MnSiP<sub>5</sub> (space group Cm, no. 8) by GGA-PBEsol -> formation energy -0.37 eV per atom
TiNb<sub>4</sub>O<sub>5</sub> (space group R-3m, no. 166) by GGA-PBEsol -> formation energy -2.23 eV per atom
AuAlSeS (space group R3m) by r²SCAN -> formation energy -0.72 eV per atom
CaNi<sub>3</sub>O<sub>7</sub> (space group R-3, no. 148) by r2SCAN+U -> formation energy -1.21 eV per atom
Mg4CdS5 (space group R-3m) by r²SCAN -> formation energy -1.48 eV per atom
C<sub>3</sub>F (space group R-3m, no. 166) by rev-vdW-DF2 -> formation energy -0.43 eV per atom
Rb11Ag3O5 (space group C2/m) by r2SCAN+rVV10 -> formation energy -0.85 eV per atom
Nb2V4O9 (space group P-3c1) by r2SCANh -> formation energy -2.75 eV per atom
Rb<sub>3</sub>Zn<sub>4</sub>As<sub>4</sub>Br (space group P4/mmm, no. 123) by GGA-PBEsol -> formation energy -0.54 eV per atom
Co4Ga2O9 (space group P-3c1) by r²SCAN -> formation energy -1.53 eV per atom
nickel(IV) oxide (NiO<sub>2</sub>) (space group Pnma, no. 62) by r²SCAN -> formation energy -0.85 eV per atom
Pb<sub>3</sub>Se<sub>2</sub>S (space group P-3m1, no. 164) by r2SCAN+rVV10 -> formation energy -0.67 eV per atom
Ti6Be2BC6 (space group R-3m), no spin by r²SCAN -> formation energy -0.77 eV per atom
MgGa(CN<sub>2</sub>)<sub>2</sub>F (space group P-1, no. 2) by r2SCANh -> formation energy -0.80 eV per atom
Ag<sub>3</sub>Ge<sub>15</sub>O<sub>26</sub> (space group Pm, no. 6) by r²SCAN -> formation energy -1.56 eV per atom
CsRh<sub>5</sub>S<sub>8</sub> (space group C2/m, no. 12) by r²SCAN -> formation energy -0.71 eV per atom
Be<sub>2</sub>Si (space group Fm-3m, no. 225) by r²SCAN -> formation energy 0.25 eV per atom
Li<sub>8</sub>InGa<sub>7</sub>Te<sub>16</sub> (space group P-4, no. 81) by r2SCAN+rVV10 -> formation energy -0.72 eV per atom
cesium trichlorostannate (CsSnCl<sub>3</sub>) (space group Pna2<sub>1</sub>, no. 33) by r2SCAN+rVV10 -> formation energy -1.71 eV per atom
Y<sub>3</sub>C<sub>2</sub> (space group P-3m1, no. 164) by r²SCAN -> formation energy -0.42 eV per atom
Y<sub>2</sub>MoRu<sub>3</sub> (space group R-3m, no. 166) by r²SCAN -> formation energy -0.29 eV per atom
WRu<sub>3</sub> (space group P6<sub>3</sub>/mmc, no. 194) by r²SCAN -> formation energy -0.05 eV per atom
Y4SbTe3 (space group P-3m1) by r²SCAN -> formation energy -1.54 eV per atom
Nb<sub>2</sub>Fe<sub>4</sub>ZnSn (space group R-3m, no. 166) by r²SCAN -> formation energy 0.01 eV per atom